Calculated properties

r2SCAN run on cubic Ir4Ga3Al [No. 229] finished: bulk modulus = 249 GPa
r2SCAN run on trigonal Ta5Mo10ZnGe5C12 [No. 157] finished: bulk modulus = 241 GPa
r2SCAN run on triclinic Ni7PtSi8 [No. 2] finished: bulk modulus = 182 GPa
r2SCAN+rVV10 run on triclinic Cs12Ag5CuGeTa5Te5S19 [No. 1] finished: bulk modulus = 17 GPa
r2SCAN run on hexagonal SrZnSi [No. 187] finished: bulk modulus = 55 GPa
r2SCAN run on tetragonal SrNi2AlSi [No. 129] finished: bulk modulus = 36 GPa
r2SCAN run on tetragonal NaMn3Ir2As [No. 129] finished: bulk modulus = 84 GPa
r2SCAN run on rhombohedral Yb2ScTaO6 [No. 146] finished: bulk modulus = 152 GPa
r2SCAN+rVV10 run on Th2FeNiSb2 [I-42d] finished: bulk modulus = 117 GPa
r2SCAN run on rhombohedral Na4Zr2Si3O12 [No. 167] finished: bulk modulus = 102 GPa
r2SCAN+rVV10 run on tetragonal Ni6SiTe2 [No. 107] finished: bulk modulus = 132 GPa
r2SCAN+rVV10 run on Sc2GaHfSe6 [C2/m] finished: bulk modulus = 30 GPa
r2SCAN+rVV10 run on Rb2PtSe2 [Immm] finished: bulk modulus = 35 GPa
r2SCAN run on monoclinic Hf3NiPt2 [No. 15] finished: bulk modulus = 180 GPa
r2SCAN run on HfTaSi [I4/mmm] finished: bulk modulus = 173 GPa
r2SCAN run on tetragonal Cu6SbAsS8 [No. 111] finished: bulk modulus = 79 GPa
r2SCAN run on tetragonal CdZnGa4Se4S4 [No. 111] finished: bulk modulus = 46 GPa
r2SCAN run on monoclinic Ni7Ir3 [No. 12] finished: bulk modulus = 247 GPa
r2SCAN run on triclinic Hf5Mo3O19 [No. 2] finished: bulk modulus = 116 GPa
r2SCAN+rVV10 run on tetragonal SiS2 finished: bulk modulus = 33 GPa
r2SCAN run on hexagonal WSi2P4 [No. 194] finished: bulk modulus = 41 GPa
r2SCAN+rVV10 run on orthorhombic KCoGa4 [No. 51] finished: bulk modulus = 39 GPa
r2SCAN run on tetragonal Cs5As3O10 [No. 92] finished: bulk modulus = 26 GPa
r2SCAN run on orthorhombic Dy2Pt2O7 [No. 74] finished: bulk modulus = 212 GPa